Calculated properties

According to r2SCAN, B substituting for Si at the Σ3 (112)[1-10] symmetric tilt grain boundary in fluorite CoSi2 (0.96 at/nm² of solute) has a shortest B–Co interatomic distance of 1.95 Å, a shortest B–Si interatomic distance of 2.28 Å, a Bader charge q$_{B}$ of the B impurity of -0.30 e and an expansion normal to the boundary relative to the clean boundary of -0.05 Å.